Calculated properties

According to PBEsol+DMFT, tetragonal Mn-Rh-In compound MnRh2In (P4/mmm) ((001) biaxial strain, ε_∥ = -1%) has a largest persistent d-electron local moment in the paramagnet of 3.890 μ_B and a max. d-shell μ_inst of 4.008 μ_B.

According to PBEsol+DMFT, a (0 1 0) slab of orthorhombic Ti-Cu-Al compound Ti2Cu3Al (Cmmm) (12.7 Å thick film) has a largest persistent d-electron local moment in the paramagnet of 0.475 μ_B, a max. d-shell μ_inst of 1.762 μ_B and a QP mass enhancement of 1.375.

According to PBEsol+DMFT, an Al(Mg) center in tetragonal magnesium nickel phosphide (MgNiP) (P4/nmm) (substituted fraction x = 1/16) has a largest persistent d-electron local moment in the paramagnet of 0.082 μ_B and a max. d-shell μ_inst of 0.949 μ_B.

At the PBEsol+DMFT level, As substituting for Ga in D019 Fe3Ga (P63/mmc) (1 in 6) shows a largest persistent d-electron local moment in the paramagnet of 1.698 μ_B and a max. d-shell μ_inst of 2.303 μ_B.

According to PBEsol+DMFT, Y6FeSb2 (P-62m) has a largest persistent d-electron local moment in the paramagnet of 0.485 μ_B and a max. d-shell μ_inst of 1.922 μ_B.

According to PBEsol+DMFT, a (11-20) slab of rhombohedral lithium vanadium selenide (LiVSe2) (R3m) (13.4 Å thick film) has a largest persistent d-electron local moment in the paramagnet of 0.273 μ_B and a max. d-shell μ_inst of 1.917 μ_B.

According to PBEsol+DMFT, orthorhombic scandium manganese silicide (ScMnSi) (Pnma) has a largest persistent d-electron local moment in the paramagnet of 2.787 μ_B and a max. d-shell μ_inst of 3.155 μ_B.

According to PBEsol+DMFT, monoclinic V3Cr5C4O4 (Cm) has a largest persistent d-electron local moment in the paramagnet of 1.356 μ_B, a max. d-shell μ_inst of 2.308 μ_B and a QP mass enhancement of 1.873.

At the PBEsol+DMFT level, Mg2FeTaO6 (R3) (remark: not the ground state) shows a largest persistent d-electron local moment in the paramagnet of 4.711 μ_B and a max. d-shell μ_inst of 4.739 μ_B.

At the PBEsol+DMFT level, a (1 0 0) slab of monoclinic iron bismuth fluoride (FeBi2F8) (C2/m) (9.3 Å thick film) shows a largest persistent d-electron local moment in the paramagnet of 3.912 μ_B and a max. d-shell μ_inst of 3.923 μ_B.

According to PBEsol+DMFT, a V(Ga)× center (next to 6 Ga, 3 Nb and 3 Zr) in trigonal zirconium niobium gallium carbide (Zr3NbGa2C2) (P3m1) (32-atom simulation cell) has a largest persistent d-electron local moment in the paramagnet of 0.080 μ_B and a max. d-shell μ_inst of 1.698 μ_B.

According to PBEsol+DMFT, tetragonal Mn-Pd-Al compound MnPdAl2 (P4/mmm) has a largest persistent d-electron local moment in the paramagnet of 2.155 μ_B and a max. d-shell μ_inst of 2.689 μ_B.

According to PBEsol+DMFT, tetragonal BaRh2GeP (I4mm) has a largest persistent d-electron local moment in the paramagnet of 0.000 μ_B, a max. d-shell μ_inst of 1.190 μ_B and a QP mass enhancement of 1.043.

At the PBEsol+DMFT level, η-Ti4Cu2O shows a largest persistent d-electron local moment in the paramagnet of 0.435 μ_B and a max. d-shell μ_inst of 1.688 μ_B.

According to PBEsol+DMFT, a neutral Hf-on-Nb antisite in HfNb2IrO8 (Cmmm) (24-atom cell) has a largest persistent d-electron local moment in the paramagnet of 0.139 μ_B and a max. d-shell μ_inst of 1.417 μ_B.

According to PBEsol+DMFT, a V(Ni)× center (site 1 of 4) in orthorhombic Mn-Fe-Pd-Ni compound MnFePd2Ni4 (Pmm2) (32-atom simulation cell) has a largest persistent d-electron local moment in the paramagnet of 3.833 μ_B and a max. d-shell μ_inst of 3.942 μ_B.

According to PBEsol+DMFT, a (0001) slab of rhombohedral Fe-Co-Al compound Fe2Co2Al (R-3m) (12.3 Å thick film) has a largest persistent d-electron local moment in the paramagnet of 2.676 μ_B and a max. d-shell μ_inst of 2.832 μ_B.

At the PBEsol+DMFT level, monoclinic Fe-Ir-Pt compound Fe2Ir4Pt3 (C2/m) (remark: not the ground state) shows a largest persistent d-electron local moment in the paramagnet of 2.153 μ_B and a max. d-shell μ_inst of 2.558 μ_B.

According to PBEsol+DMFT, the (100) surface of FeIr2 (C2/m) (4.7 Å film) (remark: not the ground state) has a largest persistent d-electron local moment in the paramagnet of 1.692 μ_B, a max. d-shell μ_inst of 2.347 μ_B and a QP mass enhancement of 2.531.

At the PBEsol+DMFT level, a Li(Au) center in tetragonal Ti-Au compound TiAu2 (I4/mmm) (substituted fraction x = 1/18) shows a largest persistent d-electron local moment in the paramagnet of 0.457 μ_B and a max. d-shell μ_inst of 1.703 μ_B.

At the PBEsol+DMFT level, rhombohedral Fe-Co-Ga compound FeCo4Ga3 (R-3m) shows a largest persistent d-electron local moment in the paramagnet of 2.585 μ_B and a max. d-shell μ_inst of 2.785 μ_B.

According to PBEsol+DMFT, rhombohedral manganese palladium tin antimonide (Mn2Pd4SnSb) (R-3m) has a largest persistent d-electron local moment in the paramagnet of 3.966 μ_B and a max. d-shell μ_inst of 4.042 μ_B.

According to PBEsol+DMFT, monoclinic Mn-Co-Pt-Ni compound MnCoPtNi6 (Cm) has a largest persistent d-electron local moment in the paramagnet of 3.421 μ_B and a max. d-shell μ_inst of 3.612 μ_B.

At the PBEsol+DMFT level, a V(S)× center in monoclinic Mn2SCl2 (C2/m) (30-atom simulation cell) shows a largest persistent d-electron local moment in the paramagnet of 4.835 μ_B and a max. d-shell μ_inst of 4.851 μ_B.

According to PBEsol+DMFT, hexagonal Ti-Co-Al compound TiCoAl (P-62m) has a largest persistent d-electron local moment in the paramagnet of 0.290 μ_B, a max. d-shell μ_inst of 1.617 μ_B and a QP mass enhancement of 1.447.

According to PBEsol+DMFT, K2NaMnCl6 (I4/m) has a largest persistent d-electron local moment in the paramagnet of 4.052 μ_B and a max. d-shell μ_inst of 4.138 μ_B.

According to PBEsol+DMFT, a (1 1 0) slab of tetragonal Ni-Au compound NiAu (P4/nmm) (8.0 Å thick film) has a largest persistent d-electron local moment in the paramagnet of 0.723 μ_B, a max. d-shell μ_inst of 1.036 μ_B and a QP mass enhancement of 4.778.

According to PBEsol+DMFT, a V(Cr)× center in rhombohedral cesium chromium telluride (CsCrTe2) (R3m) (28-atom simulation cell) has a largest persistent d-electron local moment in the paramagnet of 3.423 μ_B and a max. d-shell μ_inst of 3.629 μ_B.

At the PBEsol+DMFT level, tetragonal YNbAsO (P4/nmm) shows a largest persistent d-electron local moment in the paramagnet of 0.157 μ_B, a max. d-shell μ_inst of 1.728 μ_B and a QP mass enhancement of 1.127.

According to PBEsol+DMFT, triclinic tantalum hafnium vanadium carbide (Ta2HfVC3) (P1) has a largest persistent d-electron local moment in the paramagnet of 0.232 μ_B, a max. d-shell μ_inst of 1.798 μ_B and a QP mass enhancement of 1.150.

At the PBEsol+DMFT level, ZrVSe4 (P21) shows a largest persistent d-electron local moment in the paramagnet of 1.273 μ_B and a max. d-shell μ_inst of 2.078 μ_B.

At the PBEsol+DMFT level, a (1 1 0) slab of monoclinic gallium vanadium oxide (Ga2V2O7) (C2/m) (4.9 Å thick film) shows a largest persistent d-electron local moment in the paramagnet of 0.761 μ_B and a max. d-shell μ_inst of 1.596 μ_B.